Computed values

Calculations on Sc3NiRh in P21/m with DFT-r2SCAN yield a spectral width of the hyperbolic regime of 0.00 eV and an average imaginary part of the interband relative permittivity (800–2500 nm) of 39.
With DFT-r2SCAN, we obtain for Fe5Co3 in Pmmm an atomic volume of 11.4 A^3/atom.